Within r²SCAN+rVV10, HfPt2S4 [I41/a] is found to have an E_form of -1.00 eV/atom.

Within HSE06 hybrid DFT, Ga5Se6 [P-3] is found to have an E_form of -0.61 eV/atom.

Ge3Nb13 [Fm-3] was studied in r2SCAN meta-GGA, where its E_form equals -0.29 eV/atom.

C6Nb2WZr3 [C2/m] was studied in r2SCAN meta-GGA, where its E_form equals -0.72 eV/atom.

Within r²SCAN+rVV10, MgTe2Zn [R3m] is found to have an E_form of -0.76 eV/atom.

Cu5Ga2NiS8 [I-4m2] was studied in r2SCAN meta-GGA, where its E_form equals -0.52 eV/atom.

Within r²SCAN+rVV10, As5Ta4W [I41] is found to have an E_form of -0.51 eV/atom.

B2LaRh2 [Fddd] was studied in r2SCAN meta-GGA, where its E_form equals -0.76 eV/atom.

Within r2SCAN meta-GGA, NiS [P213] is found to have an E_form of -0.41 eV/atom. Measurements on NiS (millerite, R3m) find a formation enthalpy of -82 kJ/mol, or -0.425 eV/atom (298.15 K).

Within r²SCAN+rVV10, AlGaTe5 [I-4] is found to have an E_form of -0.34 eV/atom.

Ni5SiTe2 [I4/mmm] was studied in r²SCAN+rVV10, where its E_form equals -0.34 eV/atom.

O8SnTi3 [C2/m] was studied in B3LYP, where its E_form equals -2.85 eV/atom.